ordered AlP₀.₄As₀.₄Sb₀.₂ in Imm2, no. 44; DFT-r2SCAN; theoretical band gap: 1.22 eV
Pb₃HfZrTiO₉ in P3m1, no. 156; DFT-PBEsol (remark: doubtful); electron effective mass: 0.39 electron masses